DFT results

When cubic perovskite CoCaH3 is calculated with r2SCAN meta-GGA, the bulk modulus is 91 GPa.